First-principles data

reaction Si3H8* → SiH3SiH2* + SiH3* on Si-terminated MnP-type RhSi(011) (axes b < a < c) precovered with 4.4 CH2CHCH2 per nm², slab cell with a surface area of 1.58 nm²
functional: harmonic transition-state theory on optB88-vdW//rev-vdW-DF2
remark: the same calculation in rev-vdW-DF2 missed its lab check on clean surfaces' barriers; the layer rearranges into a higher form than its reference, and a lower one may exist; no saddle, and the path may rise further
base-10 logarithm of the per-site reverse rate constant in s⁻¹ at 300 °C and unit coverages: -13.8

cubic Al-Sc compound Al3Sc (Pm-3m), randomly placed Ga atoms on Al sites, 8% of Al sites, equivalent to 5.8 per 100 total lattice sites, no thermal vibrations, isotropic average
functional: PBEsol + Kubo-Greenwood
remark: the extrapolation to zero broadening is over 20% unsure; may be somewhat high, as the method gives the perfect crystal a resistivity too
residual resistivity ρ_0: 1.6 uOhm cm
ρ_res/c (c = defect concentration): 0.28 μΩ cm per % of sites

V_As defect in the interface region of HfO2 on GaAs(110), 5.0 Å into the GaAs from interface 1, the upper (110) face of GaAs against HfO2, site bonded to 4 Ga
functional: HISS
remark: one site in one model; the same calculation in HSE06 missed its lab check
thermodynamic charge transition level ε(+3/+1) referenced to the GaAs valence band maximum: 0.13 eV
thermodynamic charge transition level ε(+1/-1) referenced to the GaAs valence band maximum: 1.05 eV

reaction AlH(CH3)2* → AlH(CH3)* + CH3* on Al-terminated γ-TiAl(110) precovered with 17.5 Al per nm², slab cell with a surface area of 1.37 nm²
functional: rev-vdW-DF2
remark: this method missed its lab check on clean surfaces' barriers; an adsorbed state may be short-lived; the barrier may be far too high, as the top wasn't joined to the reactant; no saddle, as the path falls straight to the products
energy barrier of the proposed pathway from the adsorbed reactant: 0.41 eV